Calculations on PdZrMoSe6 in Cm with HSE06+D3(BJ) yield a DOS near E_F (about ±0.2 eV) of 0.157 states/eV per atom.

Calculations on the (100) surface of NbWMo3 in I4mm (11.1 Å thin film) with r2SCAN meta-GGA yield a DOS near E_F (about ±0.2 eV) of 0.847 states/eV per atom.

Calculations on the (110) surface of HfZrCSi in P4/mmm (12.5 Å film) with r2SCAN meta-GGA yield a DOS near E_F (about ±0.2 eV) of 0.202 states/eV per atom.

Calculations on the (11-20) surface of Be6NiZn in R-3m (3.7 Å film) with HSE12 yield a DOS near E_F (about ±0.2 eV) of 0.271 states/eV per atom.

Calculations on the (100) surface of PdGeBi in C2/m (17.5 Å thin film) with DFT (PBEsol) yield a DOS near E_F (about ±0.2 eV) of 0.408 states/eV per atom.

With r²SCAN+rVV10, we obtain for the (11-20) surface of TiCuAl in P-6m2 (6.3 Å thin film) a DOS near E_F (about ±0.2 eV) of 0.914 states/eV per atom.

Calculations on Rh4PtAl5 in P4/mmm with BEEF-vdW yield a DOS near E_F (about ±0.2 eV) of 0.279 states/eV per atom.

With MS0, we obtain for a (100) film of La2ScGe2 (about 8 Å thick (on the ordered crystal's own axes)) a DOS near E_F (about ±0.2 eV) of 1.043 states/eV per atom.

Calculations on a film with its surfaces parallel to the (110) planes of Mg3RhCu2 (slab thickness of about 9 Å) with WC (remark: doubtful) yield a DOS near E_F (about ±0.2 eV) of 0.635 states/eV per atom.

With r2SCAN meta-GGA, we obtain for the (010) surface of U2CrN3 in Immm (7.4 Å thin film) (remark: doubtful) a DOS near E_F (about ±0.2 eV) of 0.650 states/eV per atom, a near-E_F spin polarization of 74.08 % and a maximum local spin moment of 3.141 μB.

With r²SCAN+D3(BJ), we obtain for the (100) surface of Zr2RuGe2 in P4/mbm (12.9 Å thin film) a DOS near E_F (about ±0.2 eV) of 0.588 states/eV per atom.

With HSE06 hybrid DFT, we obtain for the (100) surface of Ca2MgPt2 in Immm (6.4 Å thin film) a DOS near E_F (about ±0.2 eV) of 0.358 states/eV per atom.

With BEEF-vdW, we obtain for the (001) surface of Ti3MoC3 in Cmcm (10.7 Å thin film) a DOS near E_F (about ±0.2 eV) of 0.345 states/eV per atom.

With DFT (PBEsol), we obtain for the (110) surface of Ni4Cu in I4/m (11.7 Å film) a DOS near E_F (about ±0.2 eV) of 1.563 states/eV per atom, a near-E_F spin polarization of -76.58 % and a maximum local spin moment of 0.718 μB.

With DFT (PBEsol), we obtain for the (001) surface of Co2Pt in I4_1/amd (16.4 Å thin film) a DOS near E_F (about ±0.2 eV) of 1.214 states/eV per atom and a maximum local spin moment of 1.961 μB.

Calculations on the (10-10) surface of SnAs in P6_3/mmc (3.4 Å thin film) with r²SCAN+D3(BJ) yield a DOS near E_F (about ±0.2 eV) of 0.452 states/eV per atom.

Calculations on a sheet of TaWO4 in Cm (2 layers) with optB88-vdW yield a DOS near E_F (about ±0.2 eV) of 0.345 states/eV per atom.

Calculations on the (110) surface of ScNiSn in F-43m (8.6 Å thin film) with DFT-LDA yield a DOS near E_F (about ±0.2 eV) of 0.729 states/eV per atom.

With r2SCAN meta-GGA, we obtain for the (11-20) surface of BaNiGe2 in R-3m (6.1 Å thin film) a DOS near E_F (about ±0.2 eV) of 0.627 states/eV per atom.

With r²SCAN-L, we obtain for In3GaAs2Sb2 in C2/m a DOS near E_F (about ±0.2 eV) of 0.459 states/eV per atom.

Calculations on the (100) surface of TaMo3 in C2/m (6.3 Å thin film) with DFT (PBEsol) yield a DOS near E_F (about ±0.2 eV) of 1.030 states/eV per atom.

Calculations on the (11-20) surface of Fe2Co3Ni2 in R3m (6.2 Å thin film) with r2SCAN meta-GGA yield a DOS near E_F (about ±0.2 eV) of 0.808 states/eV per atom, a near-E_F spin polarization of -61.34 % and a maximum local spin moment of 3.261 μB.

With BEEF-vdW, we obtain for the (110) surface of Ni2MoGe3 in Pmc2_1 (9.8 Å thin film) a DOS near E_F (about ±0.2 eV) of 0.492 states/eV per atom.

Calculations on HfTaGe in I4/mmm with r2SCAN meta-GGA yield a DOS near E_F (about ±0.2 eV) of 0.378 states/eV per atom.